First-principles data

| Formula | System | Functional | Remark | ¹⁷O quadrupolar coupling constant C_Q [MHz] |
|---|---|---|---|---|
| InGaZnO4 in the amorphous state | O atom (bonded to 1 Ga and 2 Zn; 3.78 Å from the defect) at interstitial H (charge -1; as a hydroxyl; nearest metals Zn at 2.6 Å, Zn at 2.7 Å, In at 2.7 Å, Ga at 3.1 Å and Ga at 3.3 Å) | HSE06 on r2SCAN geometries | such values missed their lab check; a learned potential made the glass; metals trap two of the electrons, and in HSE06 such forms are almost never as stable as charge +1; includes a lasting rearrangement of the glass | 5.10 |